Calculated properties

We ran r2SCAN on HSE06 geometries on a pair made of Hf incorporated on the Al sublattice and Ga incorporated on the Al sublattice (Hf_Al–Ga_Al) in AlN (charge 0, spin 1/2, about C1 symmetry, nucleus: Al with 4 N at 1.87 to 1.90 Å, 5.34 Å from the atom with the most spin) (remark: the isotropic part lacks core polarization) and found that its a_iso(²⁷Al) is 26.5 MHz and its axial part b of the aluminum-27 hyperfine interaction (A∥ = A_iso + 2b) is 1.24 MHz.

We ran r2SCAN on HSE06 geometries on a pair made of Y incorporated on the Al sublattice and C incorporated on the O sublattice (Y_Al–C_O) in alpha-Al2O3 (charge 0, spin 1, about C1 symmetry, nucleus: Al with 5 O at 1.86 to 1.99 Å and 1 C at 1.96 Å, 1.96 Å from the atom with the most spin) (remark: the isotropic part lacks core polarization) and found that its a_iso(²⁷Al) is 14.3 MHz and its axial part b of the aluminum-27 hyperfine interaction (A∥ = A_iso + 2b) is 4.40 MHz.